[r²SCAN+rVV10] short-circuited Pt(111)/wurtzite Al₀.₆₇Sc₀.₃₃N(0001)/Pt(111) capacitor, 8 cation planes thick, ordered alloy with zigzag chains of the rarer cation, fcc Pt strained to fit the film, abrupt single-domain model, with 1/3 H added for each outermost cation at its top interface, polarized away from the top interface, planes counted from the interface that the polarization points away from (remark: not checked against measurements): local density of states at the Fermi energy in cation plane 7 = 0.0097 per eV per cation, local density of states at the Fermi energy in cation plane 8 = 0.017 per eV per cation